Simulation summary

DFT (LDA) run on perovskite KTaO3 with 2 Nb for Ta in 8 formula units, one quasi-random cell, stress-free, space group P4mm, pseudocubic axes a ≤ b ≤ c (remark: not checked against measurements; functionals disagree on how polar it is; the cell is polar, so this may be a frozen ferroelectric's response; the soft mode is very sensitive to the pseudopotentials; includes local shifts around the defects) finished: ionic dipole moment per unit volume from formal charges = 4.4 μC/cm2
RPBE//r2SCAN+rVV10 run on hydroxylated w-ZnO(10-10) (3.0 terminal OH, 3.0 bridging OH and 3.0 H2O per nm²), reaction O-H* + SiH2(NEt2)2 → O-SiH2(NEt2)* + HNEt2 (first ligand exchange), 1.34 nm² surface cell (remark: not checked against measurements; the by-product is still bonded) finished: reaction energy excluding product desorption (separated reactants to adsorbed products) = 0.96 eV, desorption energy of the gaseous product = -0.40 eV
LC-ωPBE-D3(BJ)/SMD//B3LYP-D4 run on cleavage of the In–O bond by the oxygen atom of NH2OH in an In(OH)2(H2O)-OIn(OH)2(H2O) cluster representing In2O3 in water, 1 M etchant, 3 more waters treated explicitly, bond from the metal to the incoming group forms first (remark: this method missed its lab check; in ωB97M-V/SMD it lies below a neighboring minimum, so is no barrier from that side; includes the metal's uptake of water; the metal may hold too few waters; forms with a further bridge, which can be much lower, were left out) finished: ΔG(separated reactants → In-O cleavage TS3) at 25 °C = -25.4 kJ mol⁻¹
DFT-r2SCAN run on amorphous indium gallium zinc oxide with an atomic ratio of In:Ga:Zn = 2:1:3, O atom (bonded to 2 In and 1 Zn; 3.71 Å from the defect) at an O vacancy holding one H (charge -1; as H on metal; the missing O was bonded to 2 In and 2 Zn; nearest metals In at 1.4 Å, In at 2.3 Å, Zn at 2.4 Å, Zn at 3.1 Å and Zn at 3.1 Å) (remark: not checked against measurements; a learned potential made the glass; it may ionize in a larger cell; metals trap two of the electrons, and in HSE06 such forms are almost never as stable as charge +1; without the cell's charged background, about 0.2 eV higher per unit of positive charge; with the core hole its sign may differ) finished: initial-state oxygen 1s core-electron binding energy minus its mean value in the film without defects = -0.46 eV, initial-state chemical shift of the O 1s XPS binding energy from the same atom's defect-free value = -0.18 eV
optB88-vdW//rev-vdW-DF2 run on CH2C(C)C(C)CH2(a) → 2 CH2CC(a) over the Al/Ru-terminated RuAl(110) facet (remark: the same calculation in rev-vdW-DF2 missed its lab check) finished: activation energy (E_a) relative to the adsorbed reactant state = 0.95 eV
rev-vdW-DF2 run on otherwise H-passivated (110) surface of Si, band of the bend of SiH bonded to three Si (the lower in wavenumber of 2 such; 2 modes per cell) at the reacting site after the step Ge2H6(g) → GeH3* + GeH3* (at two bonded surface atoms (bare Ge and bare Ge)), cell area 1.3 nm² (remark: not checked against measurements; the product may have lower forms) finished: infrared intensity per cell for polarization perpendicular to the surface = 0.9 km/mol
transition-state theory on r2SCAN+rVV10 run on (101) face of α-cristobalite (SiO2) bearing 4.9 single silanols (≡Si–OH) per square nanometre, reaction O-GeH3* + NH3 → O-GeH2(NH2)* + H2 (co-reactant's ligand exchange; following O-H* + Ge2H6 → O-GeH3* + GeH4; the grafted Ge is bonded to one O of the surface; GeH3 = germyl), 1.63 nm² supercell (remark: this method missed its lab check on barriers) finished: lg(k/s⁻¹) for passage over the barrier from the adsorbed state at 300 °C = -3.7, lg(k/s⁻¹) for passage over the barrier from the adsorbed state at 400 °C = -1.7
r2SCAN+rVV10 run on antipolar o-HfO2 (Pbca) with 6.25% of cation sites occupied by Sc and 6.25% by P, cell and ions relaxed to zero stress, single Hf28Sc2P2O64 SQS cell (remark: not checked against measurements) finished: pseudocubic lattice parameter, shortest axis = 5.015 Å, b_pc (a_pc ≤ b_pc ≤ c_pc) = 5.064 Å, longest pseudocubic lattice constant = 5.192 Å
r2SCAN with semicore states run on amorphous Ga-Zn oxide (Ga:Zn = 1:5), Zn atom (bonded to 4 O at 1.87 to 2.11 Å), defect-free, quenched sample 5 (remark: such values missed their lab check; a learned potential made the glass) finished: electric quadrupole interaction constant C_Q(⁶⁷Zn) = 25.5 MHz
r2SCAN+rVV10 with HSE06 band edges run on orthorhombic GeSe, interstitial Pd atom (remark: a lower state may be missing; a further charge may be stable) finished: minimum stable charge state = 0.00 e
RPBE at r2SCAN's lattice run on wurtzite GaN, Sn replacing Ga adjacent to Li replacing Ga, charge -1, Cs symmetry, local vibrational mode: the 2nd highest of 9, mostly of atoms other than the defect's Li (remark: may lie within the host's longitudinal optical band) finished: harmonic frequency = 739 1/cm
PBEsol on HSE06 geometries run on 4H-SiC in P6_3mc, Pt replacing Si, 4H, charge state -1, S = 3/2, hexagonal Si site, approximately C_3v symmetry finished: total spin population on the C atoms = 1.58 electrons, total spin population on the Pt atoms = 0.91 electrons, total spin population on the Si atoms = 0.51 electrons
DD-PBE0 on HSE06 geometries run on monoclinic HfO2, Sc replacing Hf adjacent to N replacing O, charge -1, spin 1/2, on the O site with 4 Hf at a mean 2.20 Å, about C1 symmetry, nucleus: O with 3 Hf at 2.04 to 2.16 Å, 2.78 Å from the atom with the most spin (remark: this charge is never the stable one) finished: ¹⁷O isotropic hyperfine coupling constant = -8.64 MHz, electron–nuclear dipolar coupling constant T for ¹⁷O (A∥ = A_iso + 2T) = -5.69 MHz, oxygen-17 quadrupole coupling constant (QCC) = -0.64 MHz, atomic spin population (Voronoi partitioning) = 0.033 electrons
DFT-HSE06 run on beta-Si3N4 in P6_3/m, interstitial H atom adjacent to Mg replacing Si, lowest formation energy configuration for each q (remark: the pair may not be bound; not checked against measurements) finished: formation energy relative to the unstrained crystal at -1.5% hydrostatic volume strain, charge -3, Fermi energy at the valence band edge = 348 meV, formation energy relative to the unstrained crystal at +1.5% hydrostatic volume strain, charge -3, Fermi energy at the valence band edge = -351 meV, formation energy at -2% (001) biaxial strain relative to the unstrained crystal, charge state -3, Fermi level at the valence band maximum = 672 meV, formation energy at +2% (001) biaxial strain relative to the unstrained crystal, charge state -3, Fermi level at the valence band maximum = -793 meV, E_form(ε = -1%) − E_form(ε = 0), uniaxial σ ∥ [100], q = -3, E_F = E_V, lowest-energy orientation = 31 meV, E_form(ε = +1%) − E_form(ε = 0), uniaxial σ ∥ [100], q = -3, E_F = E_V, lowest-energy orientation = -166 meV
DFT-r2SCAN run on a-InZnO (In:Zn = 1:2), Zn atom (bonded to 6 O; to 4 O without the defect; 3.80 Å from the defect) at interstitial H (charge -1; as a hydroxyl; nearest metals Zn at 2.3 Å, In at 2.4 Å, Zn at 2.5 Å, Zn at 2.6 Å and In at 3.1 Å) (remark: such values missed their lab check; a learned potential made the glass; it may ionize in a larger cell; metals trap two of the electrons, and in HSE06 such forms are almost never as stable as charge +1; includes a lasting rearrangement of the glass) finished: electric quadrupole interaction constant C_Q(⁶⁷Zn) = -15.6 MHz, quadrupole asymmetry parameter η = 0.75
r2SCAN on HSE06 geometries run on HfZrO4 in Pc, Al on Zr's site next to interstitial H, polar orthorhombic phase, Hf and Zr in alternate (001) planes, charge +1, spin 1/2, about C1 symmetry (remark: a lower, rearranged state exists) finished: total spin population on the Al atoms = 0.00 electrons, total spin population on the H atoms = 0.00 electrons, total spin population on the Hf atoms = -0.01 electrons, total spin population on the O atoms = 1.03 electrons, total spin population on the Zr atoms = -0.02 electrons
DFT-PBEsol run on 16-formula-unit rock-salt MgO supercell with 1 Sc_Mg and 1 N_O, stress-free I4mm structure, most stable ordering found, pseudocubic frame with a ≤ b ≤ c (remark: not checked against measurements; includes local shifts around the defects) finished: average polar displacement of Mg along a = 0.000 Å, mean polar off-centring of magnesium along the b axis = 0.000 Å, site-averaged Mg polar displacement δ_c = 0.004 Å, ionic dipole moment per unit volume from formal charges = 2.2 μC/cm2
r2SCAN+rVV10 run on amorphous ZnSnO3, reaction Zn-O + H2O → Zn-OH + H-O of one molecule with one Zn-O bond, at one 2 Å bond picked for a low transition state, with the attacked Zn bonded to 4 O, and the leaving O to 2 Zn and 1 Sn at angles of 97° and 125° to the bond (remark: this method missed its lab check on reaction energies; a learned potential made the glass; other bonds change too; the search is unsure in glasses with a metal; includes a lasting rearrangement of the glass) finished: Δ_rE relative to the infinitely separated molecule and glass, negative if exoergic = 0.00 eV
rev-vdW-DF2 run on the reaction MoCp2Cl2* → MoCpCl2* + (Cp)* on Mo(110) precovered with 3.4 C2H5 per nm², 1.75 nm² cell (remark: this method missed its lab check on clean surfaces' barriers; an adsorbed state may be short-lived; it may split as it lands; only an estimate, as no saddle converged) finished: activation energy (E_a) relative to the adsorbed reactant state = 0.86 eV
optB88-vdW//rev-vdW-DF2 run on SiH3SiH2SiH2–H bond-breaking step Si3H8* → SiH3SiH2SiH2* + H* on Ni-terminated δ-Ni2Si(100) (b < a < c) with 5.7 Cl nm⁻² preadsorbed, surface cell area 1.05 nm² (remark: the same calculation in rev-vdW-DF2 missed its lab check on clean surfaces' barriers; an adsorbate has partly split) finished: E_TS − E(separately adsorbed products) = 0.78 eV
PBEsol on r2SCAN geometries run on hexagonal Re in P6_3/mmc, vacancy-mediated Ca diffusion, substituting for Re, as a complex with a vacant Re site (remark: not checked against measurements; may not be converged with the cell's size) finished: E_b(solute–vacancy), with E_b > 0 for attraction = 1.11 eV
DFT-HSE06 run on Sc substituting for Se in free-standing monolayer 2H-WSe2 (remark: such sites, shapes and spins missed their lab check) finished: shortest Sc–W bond length, charge state -1 = 2.76 Å, Sc Bader charge, charge state -1 = 1.38 e
RPBE//rev-vdW-DF2 run on CH3CH2OH* → CH2CH2OH* + H* on Cp-precovered Ru(0001) (1.9 Cp/nm²), surface cell area 1.59 nm² (remark: not checked against measurements) finished: reaction energy relative to isolated adsorbed species, without coadsorbate interactions = 0.15 eV
harmonic transition-state theory on rev-vdW-DF2 run on reaction Co(tmeda)Cl2* → CoCl2* + tmeda* on Si-terminated CoSi2(111) precovered with 2.7 N(CH3)2 per nm², 1.49 nm² cell, tmeda: tetramethylethylenediamine (remark: this method missed its lab check on clean surfaces' barriers; DFT didn't follow the whole path; may be too fast, as any rise to the separated fragments isn't counted; further bonds break past the saddle) finished: log10 of the unblocked reaction probability per gas-surface encounter at 300 °C (no blocking by the layer) = 0.0
r2SCAN on HSE06 geometries run on diamond-cubic Ge in Fd-3m, substitutional N adjacent to substitutional C, at the measured lattice, charge -2, spin 1/2, about C1 symmetry, nucleus: Ge with 4 Ge at 2.45 to 2.53 Å, 2.53 Å from the atom with the most spin (remark: probably depends on the cell's size; rough, as it's sensitive to the k-mesh; the isotropic part lacks core polarization) finished: isotropic ⁷³Ge hyperfine constant = -23.6 MHz, uniaxial part (A∥ − A_iso)/2 of the Ge-73 hyperfine tensor = -3.30 MHz
BEEF-vdW on rescaled rev-vdW-DF2 geometries run on W in place of one Si atom in the top plane of the Si/Ti-terminated Ti5Si3(0001) surface (remark: the same calculation in rev-vdW-DF2 missed its lab check on pure metals; reference state: run without spin, though it may be magnetic) finished: segregation energy E_seg with respect to the same type of site at a depth of 5.1 Å (negative if this site is favoured) = -0.15 eV
rev-vdW-DF2 run on the reaction BF* + H* → HF* + B* on Rh(100) (remark: not checked against measurements) finished: reaction energy relative to isolated adsorbed species, without coadsorbate interactions = 1.42 eV
DFT-HSE06 run on O2 molecule at an interstitial site in amorphous InGaZnO with an In:Ga:Zn ratio of 1:1:2, at a site beside a void where it rests at charge 0 as a triplet O2 molecule, with O bonded to Zn at 2.38 Å, Zn at 2.41 Å, and O bonded to no metal (remark: a learned potential made the glass; not checked against measurements, and a related check on crystals missed; one site in one model) finished: (0/2-) charge transition level below the CBM = 0.69 eV, (0/-) charge transition level below the CBM = 0.62 eV, (-/2-) charge transition level below the CBM = 0.76 eV
DFT-HSE06 run on MgZnO2 in Pmc21, interstitial Al, an ordered alloy (remark: this charge state isn't settled) finished: d_min(Al–O), q = +3 = 1.76 Å, d_min(Al–O), q = +1 = 1.82 Å
TASK on r2SCAN+rVV10 geometries run on ferroelectric o-phase (Pca21) Hf0.5Zr0.5O2 (001) layer between two grounded Ti-terminated TiN (111) contacts, 8 cation planes thick, ordered alloy, rock-salt TiN strained to fit the film, abrupt single-domain model, polarization counted from cubic fluorite, with Sc in place of all the outermost cations and 1/2 O removed for each outermost cation at its top interface (remark: not checked against measurements; electrons in the film probably pin an interface's barrier; such voltages were far off in lab checks, mostly with the wrong sign) finished: built-in bias V_bi (TE minus BE electron barrier, D = 0) = 0.71 V
LAK on r2SCAN geometries run on amorphous In-Ga oxide (In:Ga = 1:2), O atom (bonded to 1 In and 2 Ga at 1.84 to 2.21 Å), defect-free, quenched sample 5 (remark: such values missed their lab check; a learned potential made the glass) finished: ¹⁷O quadrupolar coupling constant C_Q = 5.77 MHz
DFT-r2SCAN run on cubic TaC in Fm-3m, interstitial Cr atom (remark: not checked against measurements) finished: Cr defect formation energy (reference: elemental bulk Cr) = 7.33 eV